Vacancy-assisted Au migration in Ru₂Al₃ (I4/mmm) (starting from Au on Al's site and a vacancy of Al, whose lowest pair has Au moved to Ru's site, rich limits set by the pure elements or spontaneous vacancies, ignoring other compounds) was studied in r²SCAN (remark: this method missed its lab check; an upper bound; diffusion in real samples may be far faster), where its activation energy of diffusion with equilibrium vacancies (Ru-rich) equals 2.83 eV and its activation energy of diffusion with equilibrium vacancies (Al-rich) equals 4.10 eV.